First-principles data

| compound | space group | theory | result | measured |
|---|---|---|---|---|
| monoclinic Ni4B3 | - | r2SCAN | mass density 7.60 g cm⁻³; energy above the lowest-energy combination of other phases -16 meV atom⁻¹; cohesive energy 5.57 eV/atom; electronic density of states at the Fermi level N(EF) 0.38 per eV per atom | density 7.43 g/cm³ (monoclinic, theoretical density from lattice) |
| Li2PbZn3Cl12 | P-31m | rev-vdW-DF2 | mass density 3.53 g cm⁻³; energy above the lowest-energy combination of other phases 45 meV atom⁻¹ | - |
| LiSbO3 | Pnna | r2SCAN | mass density 5.40 g cm⁻³; energy above the lowest-energy combination of other phases -51 meV atom⁻¹; cohesive energy 4.35 eV/atom | - |
| erbium ruthenium silicide (ErRuSi) | P4/nmm | r2SCAN | mass density 8.78 g cm⁻³; energy above the lowest-energy combination of other phases 10 meV atom⁻¹; electronic density of states at the Fermi level N(EF) 0.55 per eV per atom | - |
| ceria (CeO2) | Fm-3m | r2SCAN+rVV10 | mass density 7.17 g cm⁻³; cohesive energy 7.12 eV/atom | density 7.3 g/cm³ (cubic) |
| rubidium beryllium fluoride (RbBe2F5) | P321 | r2SCAN | mass density 2.87 g cm⁻³; energy above the lowest-energy combination of other phases -7 meV atom⁻¹; cohesive energy 5.02 eV/atom | - |
| UCo2Ge2 | I4/mmm | r2SCAN | mass density 10.39 g cm⁻³; energy above the lowest-energy combination of other phases -89 meV atom⁻¹; cohesive energy 4.94 eV/atom; electronic density of states at the Fermi level N(EF) 0.49 per eV per atom | - |
| actinium platinum phosphide (AcPtP) | I41md | r2SCAN | mass density 11.01 g cm⁻³; energy above the lowest-energy combination of other phases 9 meV atom⁻¹; cohesive energy 5.68 eV/atom; electronic density of states at the Fermi level N(EF) 0.42 per eV per atom | - |
| intermetallic LiLa3 | Pm-3m | PBE | mass density 5.25 g cm⁻³; cohesive energy 3.44 eV/atom; electronic density of states at the Fermi level N(EF) 1.59 per eV per atom | - |
| La2SeS2 | Pnma | r2SCAN | mass density 5.33 g cm⁻³; energy above the lowest-energy combination of other phases -9 meV atom⁻¹; cohesive energy 5.73 eV/atom | - |
| Sc2CI2 | R-3m | r2SCAN+rVV10 | mass density 5.10 g cm⁻³; energy above the lowest-energy combination of other phases 24 meV atom⁻¹; cohesive energy 4.91 eV/atom | - |
| tetragonal LaVO4 | I41/amd | r2SCAN | mass density 4.62 g cm⁻³; cohesive energy 6.61 eV/atom | - |